Calculated properties

[r2SCAN] (001) monoclinic Zn4Ag surface (space group C2/m), film thickness 11.0 Å: specific surface energy = 0.93 J m-2
[MS-B86bl] CoSe2, slab cut parallel to the (001) plane, slab thickness of about 10 Å: work function φ = 5.22 eV
[mBEEF] hexagonal GaZr2N (space group P63/mmc), neutral Ga vacancy, pure-element reservoirs, 32-atom supercell (remark: doubtful: it includes the strain energy of another functional's geometry): defect formation enthalpy ΔH_f = 2.65 eV
[r2SCAN] LaLu3Te2SeS (space group Pm): density of electronic states g(E) within roughly 0.4 eV on either side of the Fermi level = 0.369 states/eV per atom, polycrystalline shear modulus in the Voigt-Reuss-Hill approximation = 35.42 GPa, Young's modulus (Voigt–Reuss–Hill average) = 91.72 GPa, alloy formation enthalpy from the P2/m parent compounds La4Te2SeS and Lu4Te2SeS = 13.66 meV per atom, ν_H = 0.295, longitudinal acoustic velocity (polycrystalline average) = 3.816 km/s
[PET-MAD-S 1.6 (machine-learned potential)] monoclinic Pb4Sn4Pd7 (space group Pm): incompressibility = 81 GPa
[r2SCAN] tetragonal Co2LuGe2 (space group I4/mmm): density of electronic states g(E) within roughly 0.2 eV on either side of the Fermi level = 0.468 states/eV per atom
[HSE06] monoclinic ordered Hg0.5Zn0.5S0.5Se0.5 (space group Cm), N at the S position (next to 1 Hg and 3 Zn), sublattice concentration 1/9: theoretical largest E_g near the Fermi energy = 0.581 eV, theoretical E_LUMO − E_HOMO = 0.000 eV
[PBEsol] (100) tetragonal FeMnYSi2 surface (space group I-4m2), film thickness 5.8 Å: density of electronic states g(E) within roughly 0.2 eV on either side of the Fermi level = 0.815 states/eV per atom, spin polarization P close to the Fermi level = -7.77 %, highest spin magnetic moment among all atomic sites = 2.602 μB
[r2SCAN] (110) monoclinic ordered In0.5GaAl0.5O3 surface (space group C2/c), film thickness 13.0 Å: specific surface energy = 1.13 J m-2
[PBEsol] monoclinic Nb3Ta8 (space group C2/m): average volume per atom = 17.6 Å3/atom
[LDA] tetragonal ordered Hf0.25Zr0.25Ti0.5N (space group P4/mmm), neutral Hf vacancy, pure-element reservoirs, 32-atom supercell (remark: doubtful: it includes the strain energy of another functional's geometry): defect formation enthalpy ΔH_f = 4.64 eV
[PET-OMAD-S (machine-learned potential)] orthorhombic ordered In0.2Ga0.6Al0.2P0.6As0.4 (space group C222): polycrystalline shear modulus in the Voigt-Reuss-Hill approximation = 36.54 GPa, Young's modulus (Voigt–Reuss–Hill average) = 93.29 GPa, maximum zone-centre vibrational frequency of the computational cell = 381.3 cm⁻¹, alloy formation enthalpy from the I-4m2 parent compounds In4AlP3As2 and Ga4AlP3As2 = 9.219 meV per atom, ν_H = 0.277, Vickers hardness (empirical model) = 5.518 GPa